{"compound": "GeBiSbTe4", "space_group": "P21/m", "system": "sheet, 2 layers", "method": "HSE06@PBE", "ionization potential (IP) [eV]": 4.77}
{"compound": "rutile germanium dioxide (100) surface", "space_group": "P4₂/mnm", "system": "8.9 Å thick film", "method": "PET-MAD-S 1.6 (machine-learned potential)", "surface energy per unit area [J m-2]": 1.16}